formula; system; theory; remark; initial mean ICOHP of the O–Zn back bonds that survive modification, for surface O that ends up lifted and bonded to 2 added H [eV]; ICOHP_avg of retained O–Zn back bonds following the modification step (lifted surface O coordinated by 2 introduced H) [eV]
surface of amorphous InGaZnO4, initially clean, with HCl adsorbed at an areal density of 12.0 nm⁻²; surface area of 1.16 nm² per cell; r2SCAN+rVV10; "a rebuilt layer, which a real surface needn't reach; from a provisional projection; one patch of a glass that a learned potential made"; -3.00; -1.63